Calculated properties

NbMo (space group Pm$\bar{3}$m, cubic) by LDA → volume 16.0 Å³ per atom
BaSrZr$_2$O$_6$ (space group P4/mmm, tetragonal), at 6 GPa by PBEsol+SOC → volume 13.9 Å³ per atom
SnGeSeTe (space group Pmn21), -3% biaxial strain in the (010) plane by rev-vdW-DF2 → volume 26.5 Å³ per atom
MoSiC$_2$ (space group P6$_3$mc, hexagonal), +1% uniaxial strain along [0001] by PET-OMat-S (machine-learned potential) → volume 11.7 Å³ per atom
Nb$_3$W$_3$C$_2$N$_4$ (space group Cm, monoclinic) by GGA-PBE → volume 10.5 Å³ per atom
B$_2$NP (space group P$\bar{6}$m2, hexagonal) by LDA → volume 12.9 Å³ per atom
CSi$_7$ (space group Pmm2, orthorhombic) by SevenNet-l3i5 (machine-learned potential) → volume 17.7 Å³ per atom
ordered In$_{0.75}$Al$_{0.25}$N (space group Pm, monoclinic), -1% uniaxial strain along [100] by GGA-PBEsol → volume 14.0 Å³ per atom
MoReS$_4$ (space group P$\bar{3}$m1, trigonal) by PBE+D3(BJ) → volume 17.0 Å³ per atom
Ge$_2$C$_3$ (space group R3m, rhombohedral), -3% biaxial strain in the (0001) plane by LDA → volume 10.2 Å³ per atom
TaVN$_2$ (space group Pmm2, orthorhombic) by RPBE → volume 10.0 Å³ per atom
Li3Al2 (space group R-3m) by PET-MAD-S 1.6 (machine-learned potential) → volume 16.4 Å³ per atom